Compound, Space group, Theory, Remark, Result
MgTiCo2B8, Amm2, r2SCAN, -, mean atomic volume 8 Å³ per atom
TiBN2, C2/c, r2SCAN, the magnetic order is undecided, net magnetic moment μ 0.2 μB per atom
MgBH3, Pnma, r2SCAN, -, formation energy from the elements -0.2 eV/atom
Lu5ZrMnCo9Si2, P3m1, r2SCAN, -, maximum on-site magnetic moment 2.75 Bohr magnetons; spontaneous magnetization 0.42 T; magnitude of the spin polarization at the Fermi level 0.00 %; E(lowest non-FM order) − E(FM) 9 meV per magnetic atom